Calculated properties

BaGeF₄ [Amm2]
functional: PBEsol+D3
formation energy: -3.13 eV per atom

Sc2SnP [R-3m]
functional: DFT (PBEsol)
formation energy: -1.13 eV per atom

BaMgPd₂Cd₂ [P3̄m1]
functional: DFT (PBEsol)
formation energy: -0.42 eV per atom

Hf₂NiAl₃ [R3̄m]
functional: SCAN
formation energy: -0.58 eV per atom

Mn8N [Fm-3m]
functional: MACE-MPA-0 (machine-learned potential)
formation energy: -0.13 eV per atom

In₄N₃Sb [Pmm2]
functional: SCAN
remark: doubtful: it includes the strain energy of another functional's geometry
formation energy: 0.10 eV per atom

Ta₃Mn₃Ir₃AlTl₂ [Imm2]
functional: r2SCAN+rVV10
formation energy: -0.10 eV per atom

Sr2Au3Ge [R-3m]
functional: SCAN+rVV10
formation energy: -0.69 eV per atom